Computed values

We ran rev-vdW-DF2 on the reaction AlH2(Cp)* → AlH(Cp)* + H* on Al/Cu-terminated η2-CuAl(001) (axes b < c < a) (remark: this method missed its lab check; no saddle was found on the path) and found that its energy of the proposed path's top above the adsorbed reactant is 0.36 eV and its energy of the proposed path's top relative to the gas-phase reactant is -1.79 eV.

We ran optB88-vdW//rev-vdW-DF2 on the reaction Al(CH3CH(CH2)CH3)2(EtCp)* → Al(CH3CH(CH2)CH3)2* + (EtCp)* on Al-terminated RuAl(100) (remark: the same calculation in rev-vdW-DF2 missed its lab check; an adsorbate's ring lies on the surface, and has nearly left its metal; no saddle, and the path may rise further; the top lies below the separated reactants or products) and found that its energy of the proposed path's top above the adsorbed reactant is 0.05 eV.